Simulation summary

According to HSE06, Cd$_{8}$Al intermetallic (space group I4/mmm) has a density of states within about 0.2 eV of the Fermi level of 0.297 states/eV per atom.